When ZrCoGa₅ [P4/mmm] is calculated with r2SCAN meta-GGA, the ρλ figure of merit along the worst transport axis is 29.6 ×10⁻¹⁶ Ω m².
When K₂NaSnAs₂ [Ibam] is calculated with r²SCAN+rVV10, the ρλ figure of merit along the worst transport axis is 316 ×10⁻¹⁶ Ω m².